Simulation summary

gaseous WO2(C2H5)Cl | ωB97X-D3(BJ) | net dipole moment: 3.32 D
gaseous WO((CH3)3CNH)Cl3 | ωB97X-D3(BJ) | net dipole moment: 6.15 D
gaseous AlC3H11OSi, the monomer of Al2(OSiMe3)2H4, from the crystal with space group C2/c, 2 formula units per primitive cell | rev-vdW-DF2 | permanent electric dipole moment (μ): 0.53 D
gaseous W(OH)6 | PBE0-D3(BJ) | permanent electric dipole moment: 1.81 D | E(HOMO): -8.84 eV | theoretical HOMO-LUMO energy gap: 6.25 eV | ZPVE: 221.2 kJ mol⁻¹ | entropy at 298 K and standard pressure: 410 J/(mol K) | harmonic wavenumber of the strongest infrared band: 668 cm-1